1. RaNb₇O₉ in P4/mmm: the bands' velocities (r2SCAN, with PBEsol's spin-orbit correction) r²SCAN intraband plasma frequency with spin-orbit coupling correction, if any 2.87 eV